First-principles data

With optPBE-vdW, we obtain for HgTe in P42/mnm, #136 (+1.5% biaxial strain parallel to (001)) a theoretical band gap of 0.00 eV. Measurements on unstrained HgTe (zincblende, F-43m) find a band gap of 0.0 eV (298 K, zero-gap, direct).
Calculations on SrO2 in Cmcm, #63 (uniaxial strain ∥ [001]: +2.25%) with GW (G0W0@HSE06) yield a theoretical band gap of 5.80 eV.
Calculations on Hg3AsClI2 in Pm, #6 with PBEsol yield a theoretical band gap of 0.25 eV.
Calculations on Ag2HgGeTe4 in I-4 (+1.5% biaxial strain in the (001) plane, other dimensions held) with HSE06 yield a theoretical band gap of 0.52 eV.